Simulation summary

At the PBEsol level, an (010)-oriented 180° domain boundary in polar orthorhombic ZrO2, space group Pca2_1 (with the tetragonal pattern reversed and the polar layers shifted by half a cell, at +1% biaxial strain across the polar axis) (remark: not checked against measurements; the cell's two walls differ) shows a domain wall energy per unit area of 289.1 mJ/m² and a DW motion barrier for a uniform one-step displacement of the whole wall, O confined to its cation tetrahedron of 364.9 mJ/m².

According to r2SCAN, an O atom (bonded to 2 Ga and 1 Zn; 2.77 Å from the defect) (the lower in shift of 2 such) at an O vacancy holding one H (charge -1; as H on metal; the missing O was bonded to 1 In, 1 Ga and 1 Zn; nearest metals Ga at 1.7 Å, In at 2.1 Å, Zn at 2.5 Å, Ga at 2.9 Å and Ga at 3.1 Å) in amorphous In-Ga-Zn oxide (In:Ga:Zn = 1:2:1) (remark: not checked against measurements; a learned potential made the glass; it may ionize in a larger cell; metals trap two of the electrons, and in HSE06 such forms are almost never as stable as charge +1; without the cell's charged background, about 0.2 eV higher per unit of positive charge; with the core hole its sign may differ) has an initial-state ΔBE(O 1s) vs. the O mean in the defect-free film of -0.10 eV and a change in the atom's initial-state O 1s binding energy on introducing the defect of 0.08 eV.

According to transition-state theory on HSE06-D3(BJ)//r²SCAN+rVV10 with a CCSD(T) cluster correction, the reaction H(g) + Cl* → HCl(g) (abstraction by a radical) at a surface Si atom on Cl-terminated Si0.5Ge0.5(001)-(2×1), pseudomorphically strained to Si (−2.0%) (2.36 nm² simulation cell) (remark: r2SCAN+rVV10 missed its lab check on barriers; one random arrangement of the alloy) has a common logarithm of the barrier-crossing frequency per free site, in s⁻¹, from the gas at 1 Torr and 400 °C of 2.1, a common logarithm of the barrier-crossing frequency per free site, in s⁻¹, from the gas at 1 Torr and 600 °C of 3.1, a common logarithm of the barrier-crossing frequency per free site, in s⁻¹, from the gas at 1 Torr and 800 °C of 3.6 and a common logarithm of the barrier-crossing frequency per free site, in s⁻¹, from the gas at 1 Torr and 1000 °C of 4.0.

At the r²SCAN+rVV10 level, wurtzite-type AlN with lanthanum substituted on 25% of the cation sites (zero stress, single Al36La12N48 SQS, lowest-energy unconstrained switching path found, 48 f.u. reversed) shows a volume per cation site (TS) of 25.40 Å³, a (c/a)_TS of 1.584 and a calculated electronic band gap (at the transition state) of 2.35 eV.